DFT results

When rhombohedral V2Al7Be2CsO18 (R-3m) is calculated with DFT (r2SCAN), the crystal density is 3.64 g/cm³ and the energy of cohesion is 6.14 eV per atom.
We ran r2SCAN+rVV10 on the (102) surface of LiMg3IrPtGa2 (P-4m2) (remark: perhaps lowered by a distortion) and found that its surface energy γ is 1.14 J/m^2.
We ran DFT (r2SCAN) on rhombohedral Sn3Al3Ir8Ta8Li3Ge2(10-11) (R3m) (remark: may be polar) and found that its surface energy γ is 1.99 J/m^2.
When the point defect H_i in orthorhombic Ga3RbO5 (Pmma) is calculated with derived from the study of a defect (r2SCAN, against HSE06's band edges), and from the study of self-trapping (r2SCAN, with the carrier's self-interaction removed), the ΔE for replacing h⁺ with H⁺ is -1.47 eV.
We ran r2SCAN+rVV10 on rhombohedral Ta3InS6 (R32) and found that its enthalpy of formation is -1.14 eV per atom.
We ran hybrid DFT (HSE06) on Li2ScInO4 (I-4m2) and found that its calculated minimum direct energy gap is 5.03 eV.
We ran the study of adsorption in HSE06+D4 (starting from r2SCAN's structures) on rhombohedral Cr2AlY2F15(10-110) (R-3c) and found that its CO adsorption energy (HSE06+D4) is -1.08 eV.
When trigonal CdYAsSe (P-3) is calculated with r2SCAN+rVV10, the bulk elastic modulus is 58 GPa.
When gersdorffite (nickel arsenic sulfide) (P213) is calculated with DFT (r2SCAN) (remark: the magnetic order is undecided), the magnetization M is 0.19 μ_B/atom.
When tetragonal CuMgGe (P4/nmm) is calculated with DFT (r2SCAN), the elastic shear modulus is 41 GPa and the modulus of elasticity is 105 GPa.
When Ge23RuN32 (P-43m) is calculated with r2SCANh, the enthalpy of formation is -0.01 eV per atom.
We ran DFT (r2SCAN) on La2Ru (Pnma) and found that its enthalpy of formation is -0.32 eV per atom.
We ran r2SCAN+rVV10 on orthorhombic TaCuRb2Te4 (Fddd) and found that its bulk elastic modulus is 18 GPa.
When monoclinic Ti3Hf2ScN6 (C2/m) is calculated with DFT (r2SCAN), the crystal density is 8.29 g/cm³, the energy of cohesion is 6.93 eV per atom and the density of states at the Fermi energy is 0.358 per eV per atom.
We ran G₀W₀@r2SCAN on monoclinic ordered Cs2Mg0.5Cd2.5TeS3 (P21) (start: r²SCAN) and found that its smallest direct energy gap from single-shot GW with r²SCAN orbitals and eigenvalues is 3.57 eV and its minimum direct gap minus fundamental gap from G0W0 on top of r2SCAN is 0.00 eV.
When tetragonal Zr2Sm2O5SeS (P4/nmm) is calculated with DFT (r2SCAN) (remark: 4f moments left out), the magnetization M is 0.00 μ_B/atom.